{"formula": "HfZrTiGeO8", "sg": "I-4", "case": "+3% biaxial strain in the (001) plane, other dimensions held", "xc": "PET-OMAD-S (machine-learned potential)", "energy relative to the unstrained structure [meV atom⁻¹]": 30.96, "half-trace of the in-plane stress tensor (compression negative) [GPa]": 14.82}
{"formula": "Ba2ZrTiO6", "sg": "P4/mmm, No. 123", "case": "+3% strain along [001], no Poisson relaxation", "xc": "PET-OMat-S (machine-learned potential)", "energy relative to the unstrained structure [meV atom⁻¹]": 10.15, "uniaxial stress (tension positive) [GPa]": 7.245}